Simulation summary

According to DFT-LDA, AgDyS2 (silver dysprosium sulfide) [R-3m] has a DOS within ~0.2 eV of EF of 3.629 states/eV per atom, a mean Fermi velocity ⟨vF⟩ of 0.192 10⁵ m/s, an electron spin polarization in an energy window around EF of -99.81 % and a maximum local spin moment of 4.749 μB.